First-principles data

With HISS, we obtain for CsRbSrS2O8 (R3m) a calculated direct band gap of 8.592 eV.
With r2SCAN, we obtain for CuBiZrS4 (Imma) (remark: without LO-TO splitting) a maximum zone-center phonon frequency (no LO-TO splitting) of 337 cm^-1.
With HSE06, we obtain for MgRhN (P42/mmc) a calculated E_g of 0.00 eV.
Calculations on Ag2GeSn (P4/mmm) with LDA (remark: doubtful) yield an average electron speed at the Fermi level of 9.989 10⁵ m/s.